{"compound": "anatase titanium dioxide", "space_group": "I4₁/amd, no. 141", "system": "vacancy-Al pair (V_{O}–Al_{Ti})", "method": "HSE06 hybrid DFT", "net spin moment (charge +2) [μB]": 1, "net spin moment (charge +1) [μB]": 0}
{"compound": "GaP (gallium phosphide)", "system": "phosphorus–gallium divacancy (V_{P}–V_{Ga})", "method": "HSE06 hybrid DFT", "net spin moment (charge +2) [μB]": 2, "net spin moment (charge +1) [μB]": 1, "net spin moment (charge 0) [μB]": 0, "net spin moment (charge -2) [μB]": 0, "net spin moment (charge -3) [μB]": 1}